## tetragonal CaCu2P2 (space group I4/mmm)
r2SCAN results
quadrupole coupling size (Cu): 2.67 MHz
highest NQR line (Cu): 1.33 MHz
field gradient Vzz (P): 9.23 ×10²¹ V/m²
field gradient's asymmetry (P): 0.00

## cubic Mg3Ni6Ga2 (space group Im-3m)
r2SCAN results
quadrupole coupling size (Ni): 10.0 MHz
highest NQR line (Ni): 5.59 MHz
field gradient Vzz (Ga): 13.8 ×10²¹ V/m²
field gradient's asymmetry (Ga): 0.00
quadrupole coupling size (Ga): 57.0 MHz
highest NQR line (Ga): 28.5 MHz

## tetragonal La2MgAg3Al4 (space group P-4m2)
r2SCAN results
quadrupole coupling size (Mg): 4.86 MHz
highest NQR line (Mg): 1.46 MHz

## hexagonal BaMn(CO3)F2 (space group P6_3/m)
r2SCAN+U results
quadrupole coupling size (O): 6.91 MHz
highest NQR line (O): 1.91 MHz
field gradient Vzz (F): 3.02 ×10²¹ V/m²
field gradient's asymmetry (F): 0.00

## monoclinic Co2Ni5Cu2 (space group C2/m)
r2SCAN results
quadrupole coupling size (Cu): 2.24 MHz
highest NQR line (Cu): 1.26 MHz

## monoclinic MgHf2Zr3N6 (space group C2/m)
r2SCAN results
quadrupole coupling size (Hf): 247 MHz
highest NQR line (Hf): 51.4 MHz

## triclinic ordered Na0.5Li0.5LaTi2O6 (space group P1)
r2SCAN results
quadrupole coupling size (Li): 0.151 MHz
highest NQR line (Li): 0.077 MHz

## orthorhombic BeGeAsP (space group I2_12_12_1)
r2SCAN results
quadrupole coupling size (Ge): 3.36 MHz
highest NQR line (Ge): 0.559 MHz
field gradient Vzz (As): -21.4 ×10²¹ V/m²
field gradient's asymmetry (As): 0.62
quadrupole coupling size (As): 161 MHz
highest NQR line (As): 85.6 MHz